crystal & space group & case & theory & result \\
\hline
C16H15 & #2 & - & DD-RSH-CAM & theoretical lowest direct band-gap energy E_dir 2.261 eV \\
HfTi2SiO8 & #71 & - & SevenNet-0+D3(BJ) (machine-learned potential) & lowest optical-branch frequency at the BZ center (negative for an imaginary mode) 97.97 cm⁻¹ \\
Hf5Pd & Cmmm & +1% uniaxial strain along [100] & DFT (r2SCAN) & mean atomic volume 20.7 A^3/atom \\
LiBa2RuO6 & #225 & - & SevenNet-0 (machine-learned potential) & bulk elastic modulus 86 GPa \\
AuFeClBr3 & #1 & - & rev-vdW-DF2 & net magnetization 0.00 μB/atom \\
LaFe2Ga & #194 & in the LaFe2Si lattice & DFT-PBEsol & average DOS within approximately ±0.2 eV of the Fermi level 0.745 states/eV per atom; spin polarization P close to the Fermi level 31.62 %; modulus of rigidity (Hill average) 43.11 GPa; VRH Young's modulus 115.8 GPa; elastic modulus C11 276.6 GPa; elastic modulus C12 130.2 GPa \\
NbV7B8 & #5 & +1% equibiaxial strain in (001) & DFT (r2SCAN) & longest Nb bond length in the first coordination shell 2.413 angstrom; strain perpendicular to the (001) plane -0.302 % \\
Hf4BC3 & #221 & +2.4% [111] uniaxial strain & DFT-PBEsol & average DOS within approximately ±0.2 eV of the Fermi level 0.265 states/eV per atom; strain energy 7.922 meV atom⁻¹; uniaxial stress (tension positive) 8.578 GPa \\